DFT results

The (B_N + Al_B) complex in h-BN (at the measured lattice, charge +3, spin 1/2, about Cs symmetry, nucleus: B with 3 N at 1.56 to 1.57 Å and 1 Al at 2.13 Å, part of the defect and with the most spin) was studied in r2SCAN on HSE06 geometries, where its nuclear quadrupole coupling constant of ¹¹B equals -0.20 MHz and its Voronoi spin population of the atom equals 0.499 electrons.